DFT results

NiO₃Sr₂ (Immm, no. 71) by PBEsol (remark: without LO-TO splitting) → highest zone-center phonon 574 cm⁻¹
Ta3Ge2Sn (P3m1) by PBEsol (remark: without LO-TO splitting) → highest zone-center phonon 221 cm⁻¹
SSr₂Te (R3m, no. 160) by PBEsol (remark: without LO-TO splitting) → highest zone-center phonon 199 cm⁻¹
CuS₃SnY (P2₁/m, no. 11) by r2SCAN (remark: without LO-TO splitting) → highest zone-center phonon 303 cm⁻¹
SSeTe₂Zr₂ (P3m1, no. 156), 1 GPa by rVV10 (remark: without LO-TO splitting) → highest zone-center phonon 278 cm⁻¹
2H-TaSe2 (P63/mmc), -1.6% uniaxial strain along [1-100] by r²SCAN+D3(BJ) (remark: without LO-TO splitting) → highest zone-center phonon 270 cm⁻¹
CsNa₂NbO₄ (I4̄2m, no. 121) by PET-OMAD-S (machine-learned potential) (remark: without LO-TO splitting) → highest zone-center phonon 784 cm⁻¹
Ga₂S₂Se (Cc, no. 9) by PET-OMat-S (machine-learned potential) (remark: without LO-TO splitting) → highest zone-center phonon 379 cm⁻¹
Al₅AsInSb₅ (P3m1, no. 156), (112̄0)-plane biaxial strain: -1.5% by PBEsol (remark: without LO-TO splitting) → highest zone-center phonon 363 cm⁻¹
AgAlSe₂ (P3m1, no. 156) by PBEsol (remark: without LO-TO splitting) → highest zone-center phonon 360 cm⁻¹
Al₃InSb₆Sc₂ (Pm, no. 6) by PET-OMat-S (machine-learned potential) (remark: without LO-TO splitting) → highest zone-center phonon 260 cm⁻¹
PbTe₃Zn₂ (Imm2, no. 44) by PET-OMAD-S+D3(BJ) (machine-learned potential) (remark: without LO-TO splitting) → highest zone-center phonon 195 cm⁻¹
AgSn2Sb3 (Cc) by PET-OMat-S (machine-learned potential) (remark: without LO-TO splitting) → highest zone-center phonon 169 cm⁻¹
corundum O₃V₂ (R3̄c, no. 167) by MACE-MPA-0 (machine-learned potential) (remark: doubtful: it relaxed to a cell whose proportions differ from the given one's by over 8%; without LO-TO splitting) → highest zone-center phonon 643 cm⁻¹
COTi₂ (P4/mmm, no. 123) by HSE06 (remark: without LO-TO splitting) → highest zone-center phonon 604 cm⁻¹
AgBC4N4 (P-43m), +2.25% uniaxial strain along [111] by PBEsol (remark: without LO-TO splitting) → highest zone-center phonon 2269 cm⁻¹
B₂In₂O₄SSe (Cm, no. 8) by r2SCAN (remark: without LO-TO splitting) → highest zone-center phonon 1484 cm⁻¹
Al₃As₂InSb₂ (Cm, no. 8) by PBEsol (remark: without LO-TO splitting) → highest zone-center phonon 349 cm⁻¹
NiRhVW (Pmmm, no. 47) by HSE12 (remark: without LO-TO splitting) → highest zone-center phonon 281 cm⁻¹
HgGaSbTe (R3m) by PBEsol (remark: without LO-TO splitting) → highest zone-center phonon 206 cm⁻¹
AuCrO₂ (R3̄m, no. 166), in the AuNiO₂ lattice by PBEsol (remark: without LO-TO splitting) → highest zone-center phonon 662 cm⁻¹
AgNi₂PdSn₂ (Cmmm, no. 65) by optB88-vdW (remark: without LO-TO splitting) → highest zone-center phonon 233 cm⁻¹
Au₂BrCs₃ (Immm, no. 71) by vdW-DF3-opt1 (remark: without LO-TO splitting) → highest zone-center phonon 88 cm⁻¹
TaMoSSe3 (P3m1) by rVV10 (remark: without LO-TO splitting) → highest zone-center phonon 394 cm⁻¹